Computed values

compound  space group  system  method  remark  result
free pair of neutral cesium and osmium atoms  -  head-on approach along the lowest potential curve found, at the stated c.m. energy  scalar-relativistic PBE0  not checked against measurements; lacks spin-orbit coupling, which matters here  r_min at 1 eV 2.116 Å; r_min at 3 eV 1.968 Å; r_min at 10 eV 1.764 Å; r_min at 30 eV 1.543 Å; r_min at 100 eV 1.270 Å
oxygen vacancy in 5:1:3 amorphous In-Ga-Zn oxide (In:Ga:Zn cation ratio)  -  168-atom cell, configuration 1  r2SCAN  a learned potential made the glass; not checked against measurements  mean relative energy of all O-site configurations, each locally relaxed only, vs. the lowest-energy structure found, charge +2 1.46 eV; SD of the energy distribution over all O sites, charge +2, each site only locally relaxed 0.72 eV
Ni2HfSb  P6_3/mmc  DFT-r2SCAN optimised crystal structure  PBEsol  -  average carrier speed at the Fermi level 3.36 ×10⁵ m/s
bare Ru(0001)  -  reaction Et2S → C4H9S* + H* (by C-H scission; Et2S = diethyl sulfide), 1.01 nm² cell  r2SCAN+rVV10  not checked against measurements  annealed-surface reaction energy, separated reactants to adsorbed products -2.79 eV
carbon-doped oxide (SiCOH) with two CH3 for every three Si (amorphous Si27C18O45H54 model)  -  reaction Si-CH3 + NH3 → Si-NH2 + CH4 of one molecule with one Si-CH3 bond, single typical site: bond length 1.84 Å, Si under attack with 3 O and 1 C neighbors, departing C with 3 H and 1 Si neighbors and angles to the bond of 109°, 110° and 113°  transition-state theory on r2SCAN+rVV10  not checked against measurements; the glass is a bond-switching model; no tunnelling or back reaction  base-10 logarithm of the ZPE-inclusive rate prefactor in s⁻¹ at 25 °C 13.3; log10 of the rate constant in s⁻¹ from the pre-reaction complex at 400 °C -6.8; log10 of the reaction rate per bond in s⁻¹ at 400 °C, in equilibrium with the gas at 1 bar -11.5; base-10 logarithm of the ZPE-inclusive rate prefactor in s⁻¹ at 400 °C 12.2; log10 of the rate constant in s⁻¹ from the pre-reaction complex at 900 °C 1.0; log10 of the reaction rate per bond in s⁻¹ at 900 °C, in equilibrium with the gas at 1 bar -4.2
OH-terminated amorphous HfO2 (6.7 OH nm⁻²)  -  reaction Hf(NEtMe)4 → HfC12H32N4(H)* (in which the surface's O-H bond parts, with what it took from the surface in brackets; Hf(NEtMe)4 = tetrakis(ethylmethylamido)hafnium) at a full inhibitor layer of acetic acid (bound by AcOH + OH* → C2H3O2* + H2O; 6.7 per nm²), less one molecule per cell,, supercell area of 1.19 nm²  r2SCAN+rVV10  not checked against measurements; crowded by its periodic images; one patch of a glass that a learned potential made  energy barrier with respect to the adsorbed state 0.79 eV
atomic Cu incorporated interstitially in silicon-rich a-SiN:H ([H] = 13 at.%)  -  ensemble mean over amorphous models, lowest-energy site in each  HSE06 on r2SCAN geometries  not checked against measurements; the glass is a bond-switching model; the guest binds to a flaw of the glass in some cells  (+1/−1) level relative to the valence band maximum 1.94 eV
titanium-doped ZrO2 in the polar Pca2_1 phase, Ti on 6.25% of cation sites  -  (001) film, -2% biaxial strain, Zr30Ti2O64 SQS cell, homogeneous polarization switching via Pbcm with O crossing the cation planes  r2SCAN+rVV10  not checked against measurements  ferroelectric switching energy barrier 102.0 meV per formula unit; total energy change on polarization reversal with the dopant configuration frozen 0.1 meV per formula unit; P_s = ΔP/2 along the c axis 64.5 μC cm⁻²